Simulation summary

Within ωB97M-V//r2SCAN+rVV10 with a CCSD(T) cluster correction, the etch step (*Si)2(*SiH)GeF + HF(g) → (*Si)(*SiH)GeF2 + *SiH (HF breaking the Ge-Si back bond; Ge in place of the reacting Si atom) on mono-H-terminated Si(100)-(2×1) (one H bonded to each dimer atom) (A = 1.18 nm² per surface cell) (remark: not checked against measurements) is found to have an adsorption energy before reaction (negative if bound) of -0.50 eV and an energy of reaction, separated reactants to product of 0.09 eV.
a free-standing (100) film of 4 cation layers cut from body-centred tetragonal (P42/mnm) ZnO (orientation given in the axes of a 5.5 × 5.5 × 3.3 Å cell, both faces clean) was studied in one-shot HSE06 on r2SCAN+rVV10 orbitals and geometries (remark: this method missed its lab check; the k-mesh can miss a band edge), where its IE from the bulk valence band edge (two-face mean) equals 7.13 eV.
A Ga atom (bonded to 5 O; 3.41 Å from the defect) at interstitial H (charge -1; as H on metal; nearest metals Zn at 1.8 Å, In at 1.9 Å, Zn at 2.4 Å, In at 3.3 Å and Zn at 3.4 Å) in amorphous In-Ga-Zn oxide (In:Ga:Zn = 2:1:2) was studied in HSE06 on r2SCAN geometries (remark: such values missed their lab check; a learned potential made the glass; usually not the lowest form at this charge), where its gallium-71 quadrupolar coupling C_Q equals 15.7 MHz.
CH$_3$O/HfN(100), Hf/N-terminated surface (lateral cell area: 1.03 nm²) was studied in optB88-vdW//rev-vdW-DF2 (remark: not checked against measurements; lies above a mixture of thinner and denser layers in rev-vdW-DF2; the program warned about an electronic state), where its Ē_f per adsorbate (θ = 2.9 nm⁻², zero of energy: CH$_4$(g), H$_2$O(g), H$_2$(g)) equals -1.01 eV, its Ē_f per adsorbate (θ = 3.9 nm⁻², zero of energy: CH$_4$(g), H$_2$O(g), H$_2$(g)) equals -1.01 eV and its Ē_f per adsorbate (θ = 5.8 nm⁻², zero of energy: CH$_4$(g), H$_2$O(g), H$_2$(g)) equals -1.04 eV.
Within PBE0-D3(BJ)//ωB97X-D3(BJ), gaseous SiHF2I (name: difluoroiodosilane) is found to have an ionization energy without geometry relaxation of 10.39 eV and an adiabatic IP of 9.99 eV.
Within transition-state theory on optB88-vdW//r2SCAN+rVV10, HfI4 adsorbed on a full inhibitor layer of acetic acid (bound by AcOH + OH* → C2H3O2* + H2O; 6.7 per nm²) on amorphous HfO2 with 6.7 OH per nm² (1.19 nm² cell, gas at 10 Pa) (remark: not checked against measurements; one patch of a glass that a learned potential made; with estimated vibrations) is found to have a base-10 logarithm of the equilibrium fractional coverage of the intact adsorbate at 250 °C, without reactions of -0.2.
Within PBEsol + Boltzmann transport with electron-phonon scattering, rock-salt NbC (Fm-3m) (remark: the same calculation in r2SCAN missed its lab check) is found to have a phonon-limited electrical resistivity at 295 K of 17.9 μΩ cm and a carrier mean free path of the electrons at 295 K, as the ρλ product over the electron-phonon resistivity of 3.96 nm.
breithauptite (NiSb) (geometry optimized at the r²SCAN level) was studied in DFT (PBEsol), where its ρ₀λ product along a (constant mean free path approximation) equals 9.40 ×10⁻¹⁶ Ω m², its (ρ₀λ)_c, constant mean free path equals 10.2 ×10⁻¹⁶ Ω m² and its ρλ product (constant mean free path, from the direction-averaged conductivity) equals 9.65 ×10⁻¹⁶ Ω m².
Within ωB97M-V/SMD//B3LYP-D4, the aqueous cleavage of the Si-N bond of Si(NH2)2(OH)-NHSiH3 (a cluster model of silicon nitride) by water (helped by acetic acid) (plus 3 explicit H2O, etchant conc. 1 M, proceeding associatively) (remark: this method missed its lab check) is found to have a TS4 Gibbs free energy w.r.t. reactants at infinite separation (Si–O bond making, 25 °C) of -6.4 kJ/mol, a Gibbs free energy of the fourth intermediate (adduct) relative to the separated reactants at 25 °C of -11.4 kJ/mol, a Gibbs free energy of the fifth intermediate (adduct) relative to the separated reactants at 25 °C of -16.1 kJ/mol, a Gibbs energy of the sixth transition state relative to the separated reactants (2 H transfers, 25 °C) of 3.4 kJ/mol, a G$_{rel}$ of intermediate 6 (adduct, 25 °C, zero at isolated reactants) of -43.3 kJ/mol and a Gibbs energy of the seventh transition state relative to the separated reactants (Si-N breaks, 25 °C) of -27.6 kJ/mol.
Within r2SCAN ΔSCF, an As dopant on a N site complexed with an As dopant on a N site (As$_{N}$–As$_{N}$) in wurtzite GaN (charge +2, atom: As with 4 Ga at 2.31 to 2.49 Å and 1 As at 2.55 Å, part of the defect) (remark: such values missed their lab check; less sure, as charge may have moved towards the hole) is found to have an As 3d core-level shift with respect to As_Ga in the +2 charge state of -3.18 eV and a final-state component of the As 3d CLS (vs. As_Ga with q = +2) of -0.27 eV.
Within DFT (PBEsol), B at the (10-12)[1-210] symmetric tilt grain boundary in hcp Ru (1.46 solute atoms per nm²) (remark: the same calculation in r2SCAN missed its lab check) is found to have an impurity segregation energy at its preferred segregation site, relative to its preferred site in bulk ruthenium (negative if bound) of -1.00 eV.
a stack of MoSe2, WSe2 and MoSe2 (bottom to top) in AbA BcB CbC stacking (sites lettered from the bottom, anions in capitals, strained to a common lattice) was studied in rev-vdW-DF2 (remark: not checked against measurements), where its VBM energy with the top-side vacuum level set to zero equals -5.214 eV and its CB edge position vs. top vacuum level equals -4.187 eV.
Within r2SCAN ΔSCF on r2SCAN+rVV10 geometries, a C atom (bonded to H, O and 2 C) of intact adsorbed iPrOH on clean RuAl(110) slab (surface coverage 1.00 nm⁻²) (remark: not checked against measurements) is found to have a core-level C 1s binding-energy shift (relative to C bonded to H, O and 2 C in gaseous iPrOH, after adding the adsorbate-free surface's work function) of -0.70 eV, an initial-state part of the C 1s shift (relative to C bonded to H, O and 2 C in gaseous iPrOH, after adding the adsorbate-free surface's work function) of 1.47 eV and a final-state (screening) part of the C 1s shift (relative to C bonded to H, O and 2 C in gaseous iPrOH, after adding the adsorbate-free surface's work function) of -2.17 eV.
the elementary step CH$_3$CHNCH$_3$* + * → CH$_3$CNCH$_3$* + H* on Cu(111) was studied in optB88-vdW//rev-vdW-DF2 (remark: not checked against measurements), where its energy change of the surface reaction, each species adsorbed on its own equals 0.42 eV.
the SiCl$_2$ + PH$_3$ dissociation channel of the isolated SiCl$_2$(PH$_3$) molecule was studied in B2GP-PLYP-D3(BJ)//ωB97X-D3(BJ) (remark: not checked against measurements), where its BDE(0 K) equals 0.37 eV.
the gas-phase dissociation Se(SH)2 → Se(SH) + SH was studied in CCSD(T)//ωB97X-D3(BJ) (remark: not checked against measurements), where its BDE(0 K) equals 2.12 eV.
the gas-phase dissociative electron attachment e⁻ + HfCl(OMe)3 → Hf(OMe)3⁻ + Cl was studied in PBE0-D3(BJ)//ωB97X-D3(BJ) (remark: not checked against measurements), where its thermochemical threshold E$_{th}$(0 K) equals 5.05 eV.
The C interstitial (C$_{i}$) in monoclinic ZrO$_2$ (P2$_1$/c) (charge +2, C1 symmetry, local vibrational mode: the 2nd highest of 3, an asymmetric O-C-O stretch) was studied in DFT (r2SCAN) (remark: its lab check passed, but had no case like this), where its harmonic frequency equals 1173 1/cm, its harmonic vibrational wavenumber after ¹²C → ¹³C isotopic substitution of the defect's C equals 1142 1/cm and its ω$_{harm}$ (¹⁶O→¹⁸O, one O at 1.32 Å from defect C) equals 1158 1/cm.
Within r2SCAN+rVV10, tetragonal (P42/nmc) ZrO2 with La on 6.25% of the cation sites, Y on 6.25% of the cation sites and compensating vacancies on 3.12% of the O sites (stress-free, one quasi-random Zr28La2Y2O62 cell) is found to have a crystal density of 6.057 g/cm3 and an effective polar-mode frequency of 243 1/cm.
Within ωB97M-V//ωB97X-D3(BJ), gaseous Ru(O2CH)3 (name: tris(formato)ruthenium) is found to have an energy of the optimised cation relative to the vertically ionised molecule of -0.27 eV and an anion relaxation energy (E$_{relaxed}$ − E$_{neutral}$ geometry) of -0.32 eV.
Within hybrid DFT (HSE06), the Cu interstitial complexed with a C dopant on a Si site (Cu$_{i}$–C$_{Si}$) in α-quartz SiO$_2$ (charge +2, spin 1/2, about C1 symmetry, nucleus: O with 2 Si at 1.67 to 1.68 Å and 1 Cu at 1.94 Å, 1.94 Å from the atom with the most spin) is found to have an oxygen-17 hyperfine interaction tensor eigenvalue closest to zero of -12.0 MHz, an intermediate-magnitude principal value of the ¹⁷O hyperfine tensor of -12.1 MHz, a ¹⁷O A-tensor eigenvalue of largest magnitude of -26.5 MHz and a core correction A$_{1c}$ to the ¹⁷O Fermi-contact hyperfine coupling of 2.75 MHz.
InPd$_2$Hf$_2$ (P4/mbm) was studied in r2SCAN+SOC (remark: not checked against measurements; the lattice has imaginary phonons at 295 K in one or more functionals), where its S$_F$, summed over both spins equals 18.3 Å⁻², its Fermi velocity averaged over the Fermi surface equals 5.18 ×10⁵ m/s and its DOS at E$_F$ equals 0.483 states/(eV atom).
An O atom (bonded to 3 In; 3.98 Å from the defect) at interstitial H (charge -1; as a hydroxyl; nearest metals In at 2.7 Å, In at 2.8 Å, In at 2.8 Å, Ga at 2.9 Å and Zn at 3.3 Å) in In-Ga-Zn oxide (amorphous, 3:1:2 metal atomic ratio) was studied in DFT (r2SCAN) (remark: not checked against measurements; a learned potential made the glass; it may ionize in a larger cell; metals trap two of the electrons, and in HSE06 such forms are almost never as stable as charge +1; without the cell's charged background, about 0.2 eV higher per unit of positive charge; with the core hole its sign may differ), where its ΔE$_B$(O 1s, initial state) with respect to the pristine-film O average equals -0.17 eV and its initial-state O 1s core-level shift (CLS) from the same atom's binding energy in the pristine structure equals -0.09 eV.
the reaction HCl* → Cl* + H* on Si-terminated CoSi2(111) precovered with 5.4 SiCl per nm² (lateral cell area: 1.12 nm²) was studied in optB88-vdW//rev-vdW-DF2 (remark: not checked against measurements), where its energy change of the surface reaction, each species adsorbed on its own equals -0.54 eV.